{"compound": "RbK3Te2Br8I4", "space_group": "Pm", "method": "PET-OMAD-S+D3(BJ) (machine-learned potential)", "E_form [eV atom⁻¹]": -1.23}
{"compound": "Fe5PtPd4", "space_group": "P4/mmm", "system": "(110) surface, 7.6 Å film", "method": "r2SCAN meta-GGA", "surface energy σ [J/m²]": 2.02}
{"compound": "ordered Mg₀.₂₅Hg₀.₂₅Zn₀.₅Te", "space_group": "I4̄", "method": "HSE06 hybrid DFT", "calculated electronic band gap [eV]": 1.71}
{"compound": "Hg3Zn2SeTe4", "space_group": "Imm2", "system": "neutral Hg vacancy (site 3 of 3), 30-atom cell, from the pure elements", "method": "DFT (PBEsol)", "ΔE_f [eV]": 1.52}